DFT results

crystal; space group; system; functional; remark; result
tetragonal BBe4 (100) surface; P4/nmm; 5.0 Å film; HSE06; -; calculated band gap 0.00 eV
cubic AuNi4Tm; F-43m; Ag on the Au site (Ag_Au), 1 in 4; PBEsol; doubtful: the cells may be in different spin or electronic states, so their differences needn't come from the stated change; substitution energy 0.39 eV